Computed values

Task: estimate the DFT-r2SCAN result for a disordered solid solution of (Gd$_{0.25}$La$_{0.75}$)$_2$CuO$_4$ [I4/mmm, No. 139].
Answer: mean separation between nearest-neighbor gadolinium and oxygen atoms 2.28 angstrom and mean separation between nearest-neighbor lanthanum and oxygen atoms 2.37 angstrom

Q: What does DFT-HSE06 give for P$_{S}$ in skutterudite Ge$_3$Ir$_2$S$_3$ (Wyckoff position 18f (0.05, 0.6, 0.1))?
A: The (0/-1) acceptor level above the valence band is 0.01 eV and the (0/-1) acceptor level below the conduction band is 1.58 eV.